DFT results

According to HSE06+D3, beryllium telluride in P$\bar{3}$m1 has a ρ$_{calc}$ of 4.850 g/cm3, a ⟨d$_{NN}$⟩ of 2.437 Å, a length of lattice vector a of 3.918 Å, a unit-cell parameter c of 7.035 Å and a Te-site bond length averaged over the 4 nearest neighbours of 2.453 Å. In the lab, BeTe (zincblende, F-43m) shows a density of 5.09 g/cm³ (calculated density). According to HSE06+D3, germanium tetrabromide in I$\bar{4}$2m (P = 1.5 GPa) has a theoretical band gap of 4.20 eV.